Task: estimate the r2SCAN+rVV10 result for P substituting for C (next to 1 Hf and 3 Si) in HfSiC2 (R3m) (1 in 14) (remark: doubtful: it includes the strain energy of another functional's geometry).
Answer: substitutional energy -0.71 eV

Q: What does DFT-PBEsol give for arsenic replacing tellurium (AsTe) in InTe (P63/mmc) (1 in 16) (remark: doubtful: it includes the strain energy of another functional's geometry)?
A: The substitutional energy is 0.86 eV.

Task: estimate the AM05 result for Ag substituting for Pb in SrPbTi2O6 (I4mm) (1 in 4) (remark: doubtful: it includes the strain energy of another functional's geometry).
Answer: substitutional energy 3.98 eV

Q: What does PET-OMat-S (machine-learned potential) give for Al substituting for Sn (site 2 of 6) in Sn6C5Ge (P3m1) (1 in 18)?
A: The substitutional energy is -1.54 eV.

Task: estimate the DFT-r2SCAN result for palladium replacing platinum (PdPt) in CoPtSi2 (Pmn21) (1 in 8) (remark: doubtful: it includes the strain energy of another functional's geometry).
Answer: substitutional energy 0.59 eV

Task: estimate the DFT-PBE result for Sn substituting for Zr in Zr2N (P42/mnm) (1 in 16).
Answer: substitutional energy 2.96 eV

Task: estimate the PET-OMAD-S (machine-learned potential) result for B substituting for C (next to 6 Ti) in TiVRuC (P-3m1) (1 in 8).
Answer: substitutional energy 1.60 eV

Q: What does MACE-MPA-0 (machine-learned potential) give for Al substituting for Zn in Sr2ZnN2 (I4/mmm) (1 in 5)?
A: The substitutional energy is -0.71 eV.

Q: What does PBE+D4 give for S substituting for I (next to 2 Cd) in CdHgI4 (P-4m2) (1 in 16) (remark: doubtful: it includes the strain energy of another functional's geometry)?
A: The substitutional energy is 1.92 eV.

Q: What does LAK give for In substituting for Si in Ta6GeSi (Pm-3) (1 in 4) (remark: doubtful: it includes the strain energy of another functional's geometry)?
A: The substitutional energy is 1.21 eV.

Q: What does DFT-PBE give for phosphorus replacing carbon (PC) (site 1 of 2) in Si4C3Ge (I-42m) (1 in 12) (remark: doubtful)?
A: The substitutional energy is -0.24 eV.

Task: estimate the revPBE result for lead replacing indium (PbIn) in In2AlGaAs3Sb (Pmm2) (1 in 8) (remark: doubtful: it includes the strain energy of another functional's geometry).
Answer: substitutional energy 1.09 eV